Simulation summary

Ba2CaGaTe5 (No. 36) / r²SCAN+rVV10 / splitting between the top valence band and the next same-spin band: 0.00 eV
In2GaCrCl6 (No. 148) / r²SCAN+U+rVV10 / splitting between the top valence band and the next same-spin band: 0.08 eV
Gd4Hf3O12 (P-1) / r2SCAN meta-GGA / splitting between the top valence band and the next same-spin band: 0.03 eV
SrMgVF6 (No. 163) / r²SCAN+U / splitting between the top valence band and the next same-spin band: 0.00 eV
Li2PuSn3Se6 (No. 12) / r²SCAN+rVV10 / splitting between the top valence band and the next same-spin band: 0.12 eV
K3CaV2O8 (No. 12) / r2SCAN meta-GGA / splitting between the top valence band and the next same-spin band: 0.00 eV
CsIn2PuBr6 (No. 1) / r²SCAN+rVV10 / splitting between the top valence band and the next same-spin band: 0.13 eV / absolute VBM↑–VBM↓ separation: 0.59 eV
KTlReBr6 (No. 163) / r²SCAN+rVV10 / splitting between the top valence band and the next same-spin band: 0.01 eV
Rb3Hg2F9 (No. 164) / r2SCAN meta-GGA / splitting between the top valence band and the next same-spin band: 0.00 eV
Cs3PuF7 (Cm) / r2SCAN meta-GGA / splitting between the top valence band and the next same-spin band: 0.10 eV / absolute VBM↑–VBM↓ separation: 2.01 eV
TlCdCrF6 (Imma) / r²SCAN+U / splitting between the top valence band and the next same-spin band: 0.27 eV
Bi5Fe2O12 (No. 12) / r²SCAN+U / splitting between the top valence band and the next same-spin band: 0.00 eV